Calculated properties

[r2SCAN] amorphous In₂O₃, In atom (neighbours O at 2.01, 2.10, 2.12 and 2.65 Å; nearest metal In at 3.09 Å; 2.46 Å from the defect) with the most spin in its sphere at an O vacancy holding one H (charge 0; as H on metal; the missing O was bonded to 4 In; nearest metals In at 2.4 Å, In at 2.5 Å, In at 2.5 Å, In at 2.5 Å and In at 2.6 Å) (remark: a learned potential made the glass; it may ionize in a larger cell; this form is never the stable one in HSE06): spin-up minus spin-down s-electron count in the atomic PAW sphere = 0.105 electrons, atomic p spin population (PAW sphere) = 0.075 electrons, atomic d spin population ρd within the PAW radius = 0.005 electrons
[ωB97M-V//ωB97X-D3(BJ)] gas-phase ligand exchange between WH(CH₃)₅ and AlH₃ to form WH₂(CH₃)₄ and AlH₂(CH₃) (remark: not checked against measurements; the saddle lies below the separated products): 298 K activation enthalpy for the singlet channel measured from the separated-reactant asymptote = -122.1 kJ/mol